Simulation summary

LC-ωPBE-D3(BJ)/SMD//B3LYP-D4 gives HF-mediated Ti–O bond scission in the TiO2 model cluster TiF3-OTi(OH)3 in water (pathway with the entering group first bound to the metal, at 1 M etchant with 3 more explicit waters) (remark: this method missed its lab check; no saddle was found, so a constrained structure stands in for it; includes the metal's uptake of water; the metal may hold too few waters; forms with a further bridge, which can be much lower, were left out) a G(TS2) − G(separated reactants) for the Ti–O bond-breaking step at 25 °C of -4.2 kJ mol⁻¹.

LC-ωPBE-D3(BJ)/SMD//B3LYP-D4 predicts that aqueous Si-O hydrolysis of low-k OSG (cluster model Si(CH3)2F-OSiH3) (associative route in pure H₂O, 3 explicit waters in addition to the reactants) (remark: this method missed its lab check; in ωB97M-V/SMD it lies below a neighboring minimum, so is no barrier from that side) has a free energy of the second transition state (Si–O bond breaking and hydrogen transfer) with respect to the isolated reactants at 25 °C of 88.2 kJ mol⁻¹.

ωB97M-V/C-PCM//B3LYP-D4 predicts that the silicon nitride wet-etch step in which water, aided by NH3, cleaves the Si-N bond of the model cluster SiF3-NHSiH3 in aqueous solution (3 added explicit waters, c(etchant) = 1 mol/L, along the associative path) (remark: this method missed its lab check; in ωB97M-V/SMD it lies below a neighboring minimum, so is no barrier from that side) has a Gibbs free energy of TS2 (2 H transfers) relative to the separated reactants at 25 °C of 7.9 kJ mol⁻¹, a free energy of the H-transfer transition state TS4 relative to the isolated reactants at 25 °C of -9.7 kJ mol⁻¹ and a relative free energy ΔG of the Si–N bond-breaking transition state TS5 at 25 °C (separated reactants taken as zero) of -4.0 kJ mol⁻¹.

PBE0-D3(BJ)/SMD//B3LYP-D4 predicts that the aqueous cleavage of the Sb-O bond of Sb(OH)2-OSb(OH)2 (a cluster model of the native oxide of a III-V compound of Sb) by water (associative route in pure H₂O, 3 explicit waters in addition to the reactants) (remark: this method missed its lab check; in ωB97M-V/SMD it lies below a neighboring minimum, so is no barrier from that side) has a relative free energy of the second transition structure (H transfer) at 25 °C, with the sum of the isolated reactants set to zero of 54.2 kJ mol⁻¹.

ωB97M-V/SMD//B3LYP-D4 gives Si–O scission (cluster: Si(CH3)(OH)2-OH, model for: low-k OSG, etchant: HF, solvent: water) (3 added explicit waters, c(etchant) = 1 mol/L, along the associative path) (remark: this method missed its lab check; in ωB97M-V/SMD it lies below a neighboring minimum, so is no barrier from that side) a Gibbs free energy of TS2 (2 H transfers) relative to the separated reactants at 25 °C of 65.9 kJ mol⁻¹ and a ΔG(separated reactants → Si-O cleavage TS3) at 25 °C of 24.8 kJ mol⁻¹.

DLPNO-CCSD(T)/CBS//B3LYP-D4 plus ωB97M-V/SMD solvation predicts that the aqueous SiH2(OH)-GeH3 + OH⁻ reaction (Si–Ge cleavage, SiGe cluster model) (3 added explicit waters, c(etchant) = 1 mol/L, along the associative path) (remark: this method missed its lab check; in ωB97M-V/SMD it lies below a neighboring minimum, so is no barrier from that side) has a G(TS2) − G(separated reactants) for the Si–Ge bond-breaking step at 25 °C of -1.0 kJ mol⁻¹.

ωB97M-V/C-PCM//B3LYP-D4 gives the aqueous cleavage of the Si-C bond of Si(CH2SiH3)(OH)2-CH2SiH3 (a cluster model of SiC or SiCO) by water (helped by H2PO4⁻) (3 further explicit waters, etchant at 1 mol/L, dissociative path) (remark: this method missed its lab check; no saddle was found, so a constrained structure stands in for it) a Gibbs free energy change from the free reactants to the second transition state (formation of the Si–O bond and 3 hydrogen transfers) at 25 °C of 114.0 kJ mol⁻¹.

r²SCAN-D4/SMD//B3LYP-D4 gives the aqueous cleavage of the Si-N bond of Si(NH2)3-NHSi(OH)3 (a cluster model of silicon nitride) by water (helped by H3PO4) (3 further explicit waters, etchant at 1 mol/L, associative path) (remark: this method missed its lab check; in ωB97M-V/SMD it lies below a neighboring minimum, so is no barrier from that side) a Gibbs free energy of TS2 (2 H transfers) relative to the separated reactants at 25 °C of -51.0 kJ mol⁻¹ and a Gibbs energy of the seventh transition state relative to the separated reactants (H transfer, 25 °C) of -86.9 kJ/mol.